Computed values

With rev-vdW-DF2//r2SCAN+rVV10, we obtain for a full inhibitor layer of (dimethylamino)trimethylsilane (bound by SiMe3(NMe2) → SiC5H14N* + ½ H2) on clean (100)-oriented TiN surface (surface cell area 1.78 nm², 2.2 molecules nm⁻²) (remark: r2SCAN+rVV10 missed its lab check on layers' densities and losses; its electronic state is in doubt; this layer may not form) a mean per-molecule reaction energy (ΔE) of -0.67 eV and an adsorption reaction energy of the weakest-bound molecule in the layer (negative = exothermic) of -0.66 eV. Calculations on polar orthorhombic (Pca21) Hf0.5Zr0.5O2 (stress-free, one quasi-random Hf16Zr16O64 cell) with r²SCAN (remark: not checked against measurements) yield a B<sub>H</sub> of 214 GPa and a Hill shear modulus, G<sub>H</sub> of 113 GPa. Calculations on Ti:HfO<sub>2</sub> in the antipolar Pbca phase, 6.25 cation% Ti (on a (111) polar-phase template at +1% epitaxial strain, in its own energetically favored orientation, one Hf<sub>30</sub>Ti<sub>2</sub>O<sub>64</sub> quasirandom configuration) with LDA (remark: not checked against measurements) yield a shortest pseudocubic lattice parameter of 4.960 angstrom, an intermediate pseudo-cubic cell parameter of 5.005 angstrom and a longest edge of the pseudocubic cell of 5.187 angstrom. Calculations on the Cl<sub>i</sub> defect in alpha-Ga<sub>2</sub>O<sub>3</sub> with DD-RSH-CAM (remark: a lower state may be missing; a further charge may be stable; this method missed its lab check) yield a highest stable charge state of 5 e. Calculations on a Zn atom (bonded to 4 O; 2.37 Å from the defect) at an O vacancy holding one H (charge -1; as H on metal; the missing O was bonded to 1 Ga and 2 Zn; nearest metals Ga at 1.6 Å, Zn at 2.4 Å, Zn at 2.8 Å, Zn at 3.3 Å and Ga at 3.3 Å) in amorphous InGaZnO4 of low density (5.53 g/cm³) with HSE06 on r2SCAN geometries (remark: such values missed their lab check; a learned potential made the glass; metals trap two of the electrons, and in HSE06 such forms are almost never as stable as charge +1) yield a zinc-67 quadrupolar coupling C_Q of 33.6 MHz. With transition-state theory on HSE06-D3(BJ)//r2SCAN+rVV10, we obtain for the etch step (*Si)SiHF2 + H2O(g) → *SiH + SiHF2(OH)(g) (H2O breaking the last Si-Si back bond) on Si(111), with one H on each top Si atom (1.15 nm² cell) (remark: r2SCAN+rVV10 missed its lab check on barriers) a log base 10 of the number of barrier crossings per second per open site from the gas at 25 °C and 1 Torr of -16.0, a log base 10 of the number of barrier crossings per second per open site from the gas at 250 °C and 1 Torr of -8.2, a log base 10 of the number of barrier crossings per second per open site from the gas at 600 °C and 1 Torr of -3.9, a log10 of the rate constant in s⁻¹ for reaction from the adsorbed state at 25 °C of -9.9 and a log10 of the rate constant in s⁻¹ for reaction from the adsorbed state at 250 °C of -1.1. With RPBE on rescaled rev-vdW-DF2 geometries, we obtain for substitutional Br at the Al site 2.1 Å below the Al/Co-terminated CoAl(110) surface (remark: the same calculation in rev-vdW-DF2 missed its lab check on pure metals) a Br_Al defect formation energy with chemical potentials fixed by gas-phase HBr minus ½ H<sub>2</sub> for Br and the elemental solid for Al of 5.20 eV and a segregation energy ΔE<sub>seg</sub> referenced to a like site 4.1 Å beneath the surface (negative values favour this site) of -0.72 eV. With r2SCAN on r2SCAN+rVV10 geometries, we obtain for a Si atom (in a molecule with no bond to the surface; bonded to 3 O and C) of intact adsorbed SiPh(OMe)3 on amorphous SiO2 with 4.1 OH per nm² (coverage 0.69 per nm²) (remark: one small patch, and a learned potential made the glass; the surface is metastable, as it has a lower form) a Bader effective charge of silicon in the ground state of 3.09 e, a final-state Bader charge of Si, including the core-hole charge of 2.97 e and an extra electrons in the adsorbate's Bader volumes with the core hole relative to the ground state (overestimate of charge transfer) of 0.07. With r²SCAN, we obtain for the C<sub>i</sub> defect in 4H-SiC in P6<sub>3</sub>mc (4H polytype, charge +2, Cs symmetry, local vibrational mode: the highest of 2, mainly a stretch of C-C) a harmonic isotopic shift Δν relative to ¹²C on ¹³C labeling of the defect's C atom of -33.8 1/cm and a ¹²C→¹³C isotope shift of the harmonic frequency for one C atom 1.27 Å from the defect's C of -33.8 1/cm. Calculations on an O atom (bonded to H and S) of gaseous methanesulfonic acid (MeSO3H) (gas phase, single molecule) with r2SCAN+rVV10 yield a d_O-H of 0.97 angstrom and a d_O-S of 1.61 angstrom. With rev-vdW-DF2, we obtain for O<sub>3</sub> adsorbed on the (111) face of rhodium with an existing adlayer of 1.9 EtCp/nm² (1.57 nm² of surface per periodic cell) (remark: this method missed its lab check on clean surfaces; includes a transfer of charge that depends on the cell, and is probably overstated; an adsorbed state may be short-lived; only a state on top of the layer, and a chemisorbed one may have been missed; it may split as it lands) an adsorption energy, with more negative values meaning stronger binding of -0.87 eV. With PBEsol on r2SCAN geometries, we obtain for interstitial He at the intrinsic stacking fault on (111) in CdTe in F-43m (q = 0) (remark: not checked against measurements) a segregation energy at the lowest-energy site in the fault (negative = bound) of -0.082 eV.